[HISS] substitutional nitrogen impurity (N_O) in low-density (5.53 g cm⁻³) amorphous InGaZnO4, at an O site originally bonded to Ga at 1.88 Å, Zn at 1.99 Å, Ga at 2.02 Å, In at 2.31 Å (remark: a learned potential made the glass; not checked against measurements, and a related check on crystals missed; one site in one model): transition level ε(+1/-1) measured down from the CBM = 1.06 eV, transition level ε(+1/-1) measured from the VBM = 2.34 eV